Calculated properties

hexagonal BaPt4Ga6 (No. 187); DFT (r2SCAN); E_form: -0.74 eV atom⁻¹